| Compound | Symmetry | Method | Remark | Highest phonon wavenumber at q = 0 (without LO–TO splitting) [cm⁻¹] |
|---|---|---|---|---|
| AlGaSc | I4/mmm | PET-OMat-S (machine-learned potential) | without LO-TO splitting | 302 |